First-principles data

Ni2Bi3 [P-3m1], on the lattice of Ni2In3; DFT (PBEsol); DOS near EF (about ±0.2 eV): 0.453 states/eV per atom